DFT results

At the ωB97X-D3(BJ) level, the transition state of the gas-phase abstraction Cu(hfac)(cod) + H → Cu(cyclo[CH2CH2CHCHCH2CHCHCH])(hfac) + H2 (doublet path; cod: 1,5-cyclooctadiene, hfac: hexafluoroacetylacetonate) shows a C···H separation in the bond undergoing cleavage of 1.27 Å, an order of the breaking carbon-hydrogen bond from Mayer analysis of 0.58, a length of the forming H–H bond of 1.03 Å and a forming H···H Mayer bond order of 0.40. According to ωB97X-D3(BJ), the reactant complex of the gas-phase abstraction Rh(MeCp)(chd) + O → Rh(cyclo[CH2CHCHCHCHCH])(MeCp) + OH (triplet; chd: 1,3-cyclohexadiene) has a length of the C–H bond that is cleaved in the reaction of 1.10 Å, a carbon-hydrogen bond order from Mayer analysis for the bond that the reaction breaks of 0.92, an O-H internuclear distance for the bond formed in going from reactants to products of 2.33 Å and a Mayer bond order for the oxygen–hydrogen bond established in the course of the reaction of 0.00.